1. orthorhombic VIr: r2SCAN+rVV10 magnetic moment 0.00 μB/atom
2. RbAcS2 (R-3m): r2SCAN meta-GGA density 4.72 g/cm3, energy relative to the most stable decomposition products -140 meV/atom, cohesive energy 4.72 eV atom⁻¹
3. (010) IrPS surface (Pca21): r2SCAN meta-GGA surface energy 1.11 J/m²
4. HfN on nitride planes Al·Al·Al·Al·Al·Al·Al·Al·Al·Al on GaN at −2% strain, Al in channel plane 4: our DFT code (PBE) (remark: planes in order from the GaN) sheet carrier concentration 27.2 10¹²/cm², averaged barrier height φ_avg 1.20 eV, minimum nitride-plane buckling 0.60 Å, two-dimensional electron gas (2DEG) depth 15.1 Å, subband level spacing ΔE_sub 0.286 eV
5. (10-10) SrCuSb surface (P63/mmc): r2SCAN+rVV10 surface energy 0.90 J/m²
6. (102) LaNiC2 surface (Amm2), without spin polarization: r2SCAN meta-GGA surface energy 1.22 J/m²
7. B(SMe)3, 250 °C: PySCF (B3LYP, small basis) energy of reaction on the oxide -0.50 eV, log₁₀(selectivity for oxide) 0.09
8. Ba3Al2Ge2 (Immm): r2SCAN meta-GGA density 4.51 g/cm3, energy relative to the most stable decomposition products -25 meV/atom, cohesive energy 3.59 eV atom⁻¹, density of states at the Fermi level 0.37 per eV per atom
9. ThPt (Pm-3m), (210) surface: DFT (PBE) (remark: perhaps lowered by a distortion) surface energy 1.00 J/m²
10. AcAlN2 (P4/nmm): r2SCAN+rVV10 density 8.32 g/cm3, energy relative to the most stable decomposition products 98 meV/atom, cohesive energy 5.75 eV atom⁻¹
11. CuI containing 10^16 Li atoms/cm³, grown at 350 °C and anion richness 0.7 (0 = anion-poor, 1 = anion-rich): VASP (PBEsol with hybrid band edges) log10 of the p-type carrier density in 1/cm³ 19.07, acceptor ionization energy E_A 0.150 eV, log₁₀ of the concentration of compensating charges in cm⁻³ 18.17, log10 concentration at the solubility limit (at./cm³) 21.44, thermodynamic supersaturation -0.672 eV
12. Ca2ZrHO2 (P4/nmm): r2SCAN+rVV10 magnetic moment 0.00 μB/atom
13. (210) ThTe surface (Pm-3m): r2SCAN meta-GGA surface energy 0.97 J/m²
14. Ca26AgS27 (I4/mmm): r2SCAN meta-GGA volume 23.0 A^3/atom
15. rhombohedral KNbO3 (R3m): r2SCAN meta-GGA density 4.59 g/cm3, energy relative to the most stable decomposition products -65 meV/atom, cohesive energy 5.94 eV atom⁻¹; vs experiment: KNbO3 (perovskite type): density 4.62 g/cm³ (X-ray cell volume)
16. Tl2Re3Se6 (C2/c): r2SCANh ΔE_f -0.55 eV atom⁻¹
17. MgPd3 (P63/mmc): r2SCAN meta-GGA density 9.35 g/cm3, energy relative to the most stable decomposition products 22 meV/atom, cohesive energy 3.95 eV atom⁻¹, density of states at the Fermi level 1.13 per eV per atom
18. AlP/SiGe3 (ε = −0.5%, cation-first stacking, As–Zn pairs): DFT (PBEsol) absolute barrier strain 2.13 %
19. SrAgGe (Pnma), (010) surface: DFT (PBE) surface energy 0.57 J/m²
20. Li3OCl (P4/nmm): HSE06 hybrid DFT computed min. direct gap 6.20 eV
21. AcInI (P-3m1): vdW-DF-cx volume 38.2 A^3/atom
22. orthorhombic perovskite LaInO3: r2SCAN+rVV10 ΔE_f -2.86 eV atom⁻¹
23. TlZnF3 (Pm-3m), gap: HSE06, wavelength: 589, thickness: 500: r2SCAN with independent particles and HSE06's gap variation of the optical absorption onset with polarisation 0.00 eV, α(589 nm) 0.00 per μm, high-frequency dielectric constant ε_∞ in the independent-particle approximation 3.33, Abbe number 33.7
24. ZIF-type Be MOF with linker position 2 occupied by Cl and both 4 and 5 by F: our DFT code (PBE-D4) K (uniform strain) 16.0 GPa, static relative permittivity 2.26, density 1.47 g/cm3
25. Ca(NH2)2 (I-42d): r2SCAN meta-GGA volume 13.1 A^3/atom
26. (100) LaPdGeSi2 surface (I4mm): r2SCAN meta-GGA dissociative adsorption barrier of gas-phase H2 (r2SCAN) 0.60 eV, r²SCAN barrier height ΔE‡ for dissociating adsorbed H2 0.74 eV, r2SCAN TS energy for H2 dissociation relative to the gas-phase molecule and clean surface 0.60 eV, E_ad (intact H2, r2SCAN) -0.14 eV, final-state energy for H2 dissociation onto adjacent sites (r2SCAN) -0.03 eV
27. half-Heusler ScPtSb (F-43m): HSE06 hybrid DFT computed energy gap 0.94 eV
28. HfGeS (P4/nmm): r2SCAN+rVV10 density 9.11 g/cm3, energy relative to the most stable decomposition products -63 meV/atom, cohesive energy 5.84 eV atom⁻¹, density of states at the Fermi level 0.13 per eV per atom; vs experiment: density 9.09 g/cm³ (tetragonal, X-ray density)
29. BaYCuTe3 (Cmcm): an optimally tuned hybrid (PBE-based) tuned short-range Hartree–Fock exchange fraction 35.7 %, spread Ω of the Wannier function used in the optimal tuning 3.21 Å²
30. −0.2%-strained Os/Co2/Re1/Ag1 multilayer: spin-polarised PBEsol work function 4.82 eV, work of separation of the capping layer 6.65 J/m²
31. Sr3GeO5 (P4/ncc): r2SCAN meta-GGA density 4.96 g/cm3, energy relative to the most stable decomposition products 6 meV/atom, cohesive energy 5.40 eV atom⁻¹
32. gamma-LiBO2: r2SCAN+rVV10 density 2.92 g/cm3, energy relative to the most stable decomposition products -42 meV/atom, cohesive energy 6.01 eV atom⁻¹; vs experiment: LiBO2 (phase not stated): density 2.18 g/cm³ (298 K, monoclinic)